DFT results

With DFT (PBEsol), we obtain for wurtzite zinc oxide (P63mc) a distance from O to Zn (the 4 nearest Zn) of 1.97 Å and a stretching force constant between O and Zn (the 4 nearest Zn) of 5.6 eV/Å².